formula	system	method	remark	energy relative to the bulk monoclinic (P21/c) phase and free H2O at 0 K [meV per cation]
unsupported 8-cation-layer HfO2 (-101) slab cleaved from the monoclinic P21/c phase	adsorbate density 4 H2O/35 Å² on each face	PBEsol on r2SCAN+rVV10 geometries	not checked against measurements	-182.4
a free-standing (100) film of 6 cation layers cut from monoclinic (P21/c) Hf0.5Zr0.5O2	Hf and Zr in alternate planes, with 1 H2O taken up on each face per 27 Å² cell	one-shot HSE06 on r2SCAN+rVV10 orbitals and geometries	not checked against measurements	210.1
a free-standing (101) film of 8 cation layers cut from non-polar orthorhombic (Pbcn) ZrO2	indexed on a 5.0 × 5.6 × 5.2 Å cell, with 3 H2O taken up on each face per 41 Å² cell	PBEsol on r2SCAN+rVV10 geometries	not checked against measurements; the Pbcn crystal isn't quite a minimum	88.5